DFT results

formula	symmetry	functional	result
Li$_{5}$GaS$_{4}$	P2$_{1}$/m	DFT-r2SCAN	average QTAIM charge of Li 0.89 e; average QTAIM charge of Ga 1.28 e; average QTAIM charge of S -1.43 e
LaScPt2Al	I-4m2	DFT-r2SCAN	lightness in the CIE L*a*b* color space 76; a* value -3; b* value 17; C* 17
Ge7Si9	Pm	DFT-r2SCAN	germanium 4s occupation number per atom 1.3; germanium 4s band centre (filled states only, valence band top at zero) -9.35 eV; germanium 4p occupation number per atom 2.8; germanium 4p band centre (filled states only, valence band top at zero) -3.68 eV; silicon 3p occupation number per atom 2.7; silicon 3p band centre (filled states only, valence band top at zero) -3.88 eV
Y3Ir8In	R3m	DFT-r2SCAN	R(450 nm) 62 %; R(550 nm) 67 %; R(633 nm) 70 %; R(650 nm) 70 %